Calculated properties

* SrMg2Ag4Zn (space group R-3m): r2SCAN ε″ (interband, 0.5 eV) 53, ε″ (interband, 0.75 eV) 47, ε″ (interband, 1 eV) 31, ε″ (interband, 1.25 eV) 23, ε″ (interband, 1.5 eV) 16, ε″ (interband, 2 eV) 12
* Ca2LaZn4 (space group Immm): r2SCAN ε″ (interband, 3 eV) 3.9, ε″ (interband, 5 eV) 5.5